cubic titanium disulphide in Fd-3m
functional: B1WC
calculated widest gap near the Fermi level: 0.361 eV
calculated gap between filled and empty levels: 0.361 eV
expt.: TiS2 (CdI2 type, P-3m1): band gap = 0.3 eV (single crystal)

rock-salt InN in Fm-3m
functional: HSE
calculated widest gap near the Fermi level: 0.991 eV
calculated gap between filled and empty levels: 0.991 eV
expt.: InN (P63mc): band gap = 0.69 eV

Al5Fe6Mn, (010) thin film, parent-cubic {110} orientation, with a thickness of about 12 Å
functional: mBEEF
remark: doubtful
net moment: 0.74 μB/atom

Al2As2InN, (11-20) thin film, ≈8-Å-thick layer, indices in the ordered crystal's lattice basis
functional: PBEsol+D3(BJ)-ATM+SOC
calculated band gap: 0.89 eV